Computed values

When Sn-119 Mossbauer data on Rb₂MgSnCl₆ (rubidium magnesium tin chloride) in No. 225 is calculated with r2SCAN+rVV10, the isomer shift against CaSnO3 or SnO2 (Sn) is 4.42 mm/s and the quadrupole splitting (Sn) is 0.00 mm/s.